{"formula": "ReNi2Ir2", "sg": "C2/m", "xc": "r2SCAN", "density ρ [g/cc]": 17.78, "signed distance to the hull of all other phases (positive above) [meV atom⁻¹]": 73, "cohesive energy [eV per atom]": 6.30, "electronic DOS g(EF) [per eV per atom]": 0.76}
{"formula": "GaAs, doped with 10^20.52 cm⁻³ Zn and 10^17.3 cm⁻³ S, grown at 1000 °C with anion share 0.6", "xc": "VASP (PBEsol)", "log10 hole carrier concentration (cm-3)": 20.52, "decimal logarithm of the compensation charge density in cm⁻³": 17.01, "log10 of the solubility limit in cm⁻³": 20.89, "thermodynamic supersaturation [eV]": -0.270}
{"formula": "rhombohedral NiPt2B2", "sg": "R-3m, no. 166", "case": "(10-11) surface, spin-paired calculation", "xc": "PBE", "work function φ [eV]": 5.00}
{"formula": "GaP containing 1×10¹³ Mg atoms/cm³ and strained by +0.45%", "xc": "VASP (r2SCAN)", "E_bind [meV]": 46.0, "square root of the mean-square radius [nm]": 2.45}
{"formula": "tetragonal LaSb2O4Cl", "sg": "P4/mmm, no. 123", "xc": "LDA", "net magnetization [μ_B/atom]": 0.00}
{"formula": "tetragonal La5Tl3", "sg": "I4/mcm, no. 140", "case": "(101) surface", "xc": "PBE", "work function φ [eV]": 3.15}
{"formula": "rhombohedral RaPd3", "sg": "R-3m, no. 166", "xc": "r2SCAN", "E_f [eV per atom]": -0.41}
{"formula": "tetragonal ZnInAlSe4", "sg": "I-4, no. 82", "xc": "G0W0@r2SCAN", "computed G₀W₀ gap [eV]": 2.82}
{"formula": "monoclinic Fe2PdS6", "sg": "P21/c, no. 14", "case": "(100) surface", "xc": "r2SCAN+rVV10", "specific surface energy [J m⁻²]": 0.60}
{"formula": "Na-doped SnSe (10^18.4 cm⁻³) grown at 490 °C with an anion share of 1", "xc": "VASP (PBEsol with hybrid band edges)", "log10 hole carrier concentration (cm-3)": 19.02, "acceptor ionization energy [eV]": 0.00163, "decimal logarithm of the compensation charge density in cm⁻³": 13.93, "thermodynamic supersaturation [eV]": -0.415}
{"formula": "GaInSb2 (ε = −2%)", "xc": "golden rule with model ε(q) on k·p from HSE with spin-orbit coupling, exact exchange interpolated by composition", "base-10 logarithm of the direct electron Auger coefficient [cm⁶/s]": -27.32}
{"formula": "trigonal Li4Si2S3", "sg": "P-3m1, no. 164", "xc": "r2SCAN", "atomic volume [Å^3/atom]": 17.5}